Computed values

Compound	Symmetry	Case	Functional	Remark	Result
monoclinic HfO2	P21/c	Si on Hf's site next to Ti on Hf's site	PBE0	some electrons of Si_Hf–Ti_Hf(-3) may be the host's own	(2-/3-) CTL above the VBM 5.66 eV
Al2WO6	P-31m	(11-20) surface, ending in 3 O over Al2W	r2SCAN	-	energy of occupied surface states above the valence band maximum 0.39 eV; isotropic surface stress f (tensile positive) -0.4 N/m
CuHg2AlSe4	I-4	Cu antisite on the Al site (Cu_Al), at the chemical potential limit most favorable to the defect	r2SCAN+rVV10 with HSE06 band edges	further charges may be stable	defect formation enthalpy with the Fermi energy at midgap 0.43 eV
RbTcO2F4	P-42_1m	-	r2SCAN+rVV10	-	calculated single-layer band gap 2.95 eV; calculated minimum vertical band gap of the free-standing layer 2.95 eV
Ti3WN4	Pm-3m	dilute Nb solute	r2SCAN	it replaces W; with a chemical potential of 0.0 eV for the replaced atom	heat of solution ΔH_sol from the pure element -2.44 eV
rock salt magnesium selenide	-	Se vacancy (V_Se)	HSE06	further charges may be stable	(2+/1+) CTL above the VBM 1.87 eV; (2+/1+) CTL below the CBM 0.79 eV; (1+/0) CTL above the VBM 2.12 eV; (1+/0) CTL below the CBM 0.53 eV
Sr2V0.267Fe0.733O4	I4/mmm	random alloy	r2SCAN+U	-	ΔHf -2.67 eV per atom
Ag2InGaSe4	I-4	(110) surface plane, AgGaSe2-terminated, with Se beneath, from the bulk band edges	HSE06	-	VBM depth below vacuum 6.04 eV
K3Sm(PO4)2	P2_1/m	Sm vacancy (V_Sm)	r2SCAN with HSE06 band edges	further charges may be stable; By its imaginary polar vibration the perfect crystal would distort at 0 K, and these numbers are for the undistorted form	zero-phonon line for electron capture in charge state -2 4.26 eV; reorganization energy for electron capture by the q = -2 defect 1.50 eV; ⟨ħω⟩ (e⁻ capture, initial q = -2) 76 meV; lower bound on the Huang–Rhys factor S for electron capture in charge state -2 19.8; classical CC-diagram barrier to nonradiative electron trapping by a defect of charge -2 1.26 eV; emission peak energy for radiative electron capture in charge state -2 2.75 eV
AuInS	P2_1/c	Sn substituting for In (Sn_In), at the chemical potential limit most favorable to the defect	r2SCAN with HSE06 band edges	-	defect formation enthalpy with the Fermi energy at midgap 0.03 eV
KNbS2	P63/mmc	Cl on S's site, in the growth that favours it most	r2SCAN with HSE06 band edges	-	defect formation energy at the valence band maximum (q = +1) 2.11 eV; defect formation energy at the valence band maximum (q = 0) 2.90 eV; defect formation energy at the valence band maximum (q = -1) 4.22 eV
c-indium(III) oxide	-	C substituting for O complexed with W substituting for In (C_O–W_In)	HSE06	the host may rearrange around C_O–W_In(+8); C_O–W_In(+8) may not be converged; C_O–W_In(+7) has rearranged away from the named sites; the host may rearrange around C_O–W_In(+7); C_O–W_In(+7) may not be converged; a level of C_O–W_In may be missing	(8+/7+) CTL above the VBM 0.29 eV; (8+/7+) CTL below the CBM 2.31 eV
Ga3AlO6	P-1	Ce substituting for Ga (Ce_Ga), 2i Wyckoff site with reduced coordinates (0.08, 0.32, 0.19)	HSE06	-	(1+/0) CTL above the VBM 3.15 eV; (1+/0) CTL below the CBM 1.48 eV
Zr2Pd2GaBi	I-42d	(001) surface plane, terminated by half a layer of Pd, with Zr beneath	r2SCAN	-	outward displacement of the outermost Pd atoms relative to the slab centre -0.34 Å
Zn2MnTa2O8	C2/c	(010) surface plane, terminated by 4 O, with 2 O beneath, from the bulk band edges	r2SCAN+U	-	VBM depth below vacuum 5.99 eV
HfS2 (hafnium disulphide)	R-3m	(0001) surface plane, S-terminated, with Hf, S and S beneath	r2SCAN+rVV10	-	calculated surface bandgap Eg 1.29 eV
CdZnSn2As4	I-4	(110) surface plane, ZnSnAs2-terminated, with As beneath, from the bulk band edges	HSE06	-	VBM depth below vacuum 5.25 eV
BaAgTeF	P4/nmm	(102) surface plane, AgF-terminated, with Te beneath	r2SCAN+rVV10	-	outward displacement of the outermost Ag atoms relative to the slab centre -0.60 Å; outward displacement of the outermost F atoms relative to the slab centre -0.11 Å
Nb3SeBr3Cl4	P3m1	-	r2SCAN+rVV10	-	basal spacing of the crystal 6.28 Å; min. interlayer contact length 3.48 Å
elpasolite cesium sodium yttrium chloride	-	(111) surface plane, terminated by half a layer of Na, with CsCl3 beneath	r2SCAN+rVV10	-	surface formation energy 0.32 J/m2
alpha-dibismuth trimolybdenum dodecaoxide	-	-	r2SCAN with HSE06 band edges	-	p-type Fermi-level pinning energy relative to the valence band maximum 1.83 eV; depth of the n-type pinning level below EC 0.73 eV
NiMnSc2O6	P21/c	-	r2SCAN+U	-	magnetization M 0.50 μB/atom
C12H8MnN4S2	C2/c	(110) surface plane, terminated by 2 H (out of C3H2NS), with 2 C, C2H2, CNS, H, H, CH, C3NS (out of C3H2NS) and C beneath, from the bulk band edges	r2SCAN+rVV10	-	VBM depth below vacuum 4.20 eV
bixbyite yttria	-	Si substituting for Y complexed with an interstitial H atom (Si_Y–H_i)	r2SCAN	Si_Y–H_i(-2) has rearranged away from the named sites	metastable (1-/2-) CTL above the VBM 3.87 eV